First-principles data

Task: estimate the r2SCAN meta-GGA result for Y4ScAg5 in P4/mmm.
Answer: CIE L* 70, CIELAB red-green coordinate a* 7, CIELAB b* (+ yellow, − blue) 6 and metric chroma C*ab 9

Task: estimate the r2SCAN+U result for Cs3KPu2Br9 in P-1.
Answer: formation enthalpy -2.03 eV/atom

Task: estimate the r2SCAN+U result for BiCr2TaO8 in Cmmm.
Answer: minimum Cr–O interatomic distance 1.98 Å, minimum Ta–O interatomic distance 1.98 Å and minimum Bi–O interatomic distance 2.06 Å

Task: estimate the r2SCAN meta-GGA result for AgGaAl in C2/m.
Answer: maximum ρλ over the transport axes 15.2 ×10⁻¹⁶ Ω m²

Q: What does HSE06 hybrid DFT give for K3Y3SnS8 in R-3m?
A: The theoretical smallest valence-to-conduction band separation at the same k-point is 1.68 eV, the theoretical band gap in the presence of spin-orbit coupling is 1.64 eV and the theoretical smallest same-k valence-to-conduction gap with SOC is 1.64 eV.

Task: estimate the r2SCAN meta-GGA result for MgIr2Zn in C2/m (remark: metallic, and in good metals electrons carry most of the heat).
Answer: bulk-to-shear modulus ratio 2.27, longitudinal wave velocity 4.63 km s⁻¹, transverse speed of sound 2.44 km s⁻¹, Debye-averaged speed of sound 2.73 km s⁻¹, Debye temp. 333 K and minimum lattice thermal conductivity 0.89 W m-1 K-1

Task: estimate the r2SCAN meta-GGA result for Rb3MnH5 in I4/mcm.
Answer: energy separation to the next valence band of the same spin 0.12 eV

Task: estimate the r2SCAN meta-GGA result for NaPu2F8 in P-1.
Answer: net magnetization 0.82 Bohr magnetons per atom

Q: What does r2SCAN meta-GGA give for Nb2FePd in P4/mmm?
A: The average Nb Bader charge is 0.79 e, the average Fe Bader charge is -0.68 e and the average Pd Bader charge is -0.91 e.

Q: What does HSE06 hybrid DFT give for K2Sm2IrO7 in R-3c (remark: 4f levels left out)?
A: The theoretical VBM–CBM gap is 1.95 eV.

Task: estimate the r2SCAN meta-GGA result for ZnMnN in R3m.
Answer: formation enthalpy -0.26 eV/atom

Q: What does r2SCAN+U give for CuCrAsO6 in P4_2nm?
A: The C11 is 279 GPa, the C12 is 197 GPa, the C13 is 159 GPa, the C33 is 471 GPa, the C44 is 64.9 GPa and the C66 is 218 GPa.

Task: estimate the r2SCAN meta-GGA result for Sr2Mg2Zn in C2/c.
Answer: number of 3d electrons per zinc atom in filled states 10 and occupied Zn 3d band center relative to the Fermi level -7.15 eV

Q: What does r2SCAN meta-GGA give for Y2Ni2Ga in Cmmm?
A: The Y 4d partial density of states at the Fermi level per eV per Y atom is 0.49, the Ni 3d partial density of states at the Fermi level per eV per Ni atom is 0.40, the Ga 4s partial density of states at the Fermi level per eV per Ga atom is 0.035 and the Ga 4p partial density of states at the Fermi level per eV per Ga atom is 0.48.

Q: What does r2SCAN meta-GGA give for YBiO2S in P3m1?
A: The bulk-to-shear modulus ratio is 2.09, the longitudinal wave velocity is 5.21 km s⁻¹, the transverse speed of sound is 2.82 km s⁻¹, the Debye-averaged speed of sound is 3.14 km s⁻¹, the Debye temp. is 361 K and the minimum lattice thermal conductivity is 0.90 W m-1 K-1.

Q: What does r2SCAN+U give for K2Ca2NpO6 in C2/m?
A: The site-projected magnetic moment of Np is 1.06 μB.